Calculated properties

GaIrV in P-62m, no. 189 by HISS => density of states within about 0.2 eV of the Fermi energy 0.275 states/eV per atom
MoRh3Al2 in P4/mmm by MACE-MPA-0 (machine-learned potential) => B_0 229 GPa
TiV2MoO10 in P4, neutral O vacancy (next to 1 Mo and 1 V), 28-atom cell by DFT-r2SCAN => mean outward relaxation of the nearest neighbours around the defect 0.030 Å, displacement d_max of the most displaced host atom 0.826 Å
SnAgSc in P6_3mc, no. 186, (10-10) surface plane, 15.8 Å thick by DFT-r2SCAN => mean nearest-neighbour distance 2.812 Å, slab thickness between the outermost nuclei 14.70 Å, minimum atomic pair distance r_min 2.725 Å
SnTi3O7 in P21/m, Ag substituting for Sn, 1 in 4 by r²SCAN+rVV10 (remark: doubtful) => calculated largest energy gap near the Fermi level 0.822 eV, calculated energy of the lowest unoccupied state relative to the highest occupied state 0.211 eV
CaPd2NiGa4 in R-3m, Cu substituting for Pd, 1 in 8 by vdW-DF2 (remark: doubtful: it includes the strain energy of another functional's geometry) => substitutional energy 0.89 eV
Sn2SeTe in Pmc2_1, no. 26 by PET-MAD-S 1.6 (machine-learned potential) => ΔH_f -0.35 eV per atom
Ta3As in P1, no. 1, neutral carbon interstitial defect, 32-site supercell by DFT-HSE06 => density of states within about 0.4 eV of the Fermi energy 0.414 states/eV per atom
Zr2O in P-3m1, no. 164, nitrogen on the oxygen site, 1 out of 9 by rMS-RPBEl => density of states within about 0.4 eV of the Fermi energy 0.367 states/eV per atom
In5P2As2Sb in Cm, no. 8 by DFT-HSE06 => ΔH_f -0.30 eV per atom
AlWC2 in P3m1, no. 156, neutral carbon antisite on the aluminum site, pure-element reservoirs, 36-atom supercell by DFT-PBEsol => formation enthalpy 3.10 eV
GaAlIn6Ba in P4mm, no. 99 by DFT-HSE06 => calculated bandgap 0.00 eV
GaTlK2F6 in R-3, no. 148, bromine on the fluorine site, 1 out of 18 by SCAN+rVV10 (remark: doubtful: it includes the strain energy of another functional's geometry) => substitutional energy 2.24 eV
SnAlAu2Ba in Cmme, no. 67, silicon on the tin site, 1 out of 6 by DFT-r2SCAN => length of lattice vector a 6.722 Å, b lattice parameter 6.765 Å, unit cell dimension c 10.59 Å, average bond length at the dopant site (4 nearest neighbors) 2.679 Å, volume change per atom -1.607 %
Nb2W5 in R-3m, (0001) surface, 6.4 Å film by MGGAC => density of states within about 0.2 eV of the Fermi energy 0.935 states/eV per atom
Ni4MnY in F-43m, no. 216, zirconium on the yttrium site, 1 out of 4 by HSE12 => density of states within about 0.4 eV of the Fermi energy 0.410 states/eV per atom, spin polarization around the Fermi energy -20.71 %, M_tot per cell 24.69 μB, max. atomic spin moment m_s 4.430 μB
Rb2LiCrBr6 in P-3m1, (10-10) surface, 6.3 Å film by DFT-HSE06 => E_vac − E_CBM 3.35 eV
PbCs2Cl2At2 in I4/mmm, no. 139 by DFT (LDA) => directionally averaged hole effective mass (harmonic mean) 0.645 m_e
V2Pd3Au3 in Fmmm by OFR2 => magnetic moment per atom 0.65 μB per atom
TiTa2Mo6 in P-31m, Mn substituting for Mo, 1 in 18 by r²SCAN+rVV10 => substitutional energy 0.79 eV
V2CaO5 in Pmmn, no. 59 by DFT-HSE06 (remark: doubtful) => calculated largest energy gap near the Fermi level 3.241 eV
Cu4NiPd in P4/mmm, no. 123, (110) surface plane, 9.4 Å thick by DFT-HSE06 => WF 4.66 eV
FeCoAl2, (110) film, about 8 Å thick, with Ni for the outermost Co by DFT-PBEsol => calculated bandgap 0.00 eV
AlGa4Sc3As8 in Pm, no. 6 by DFT-r2SCAN => calculated bandgap 1.10 eV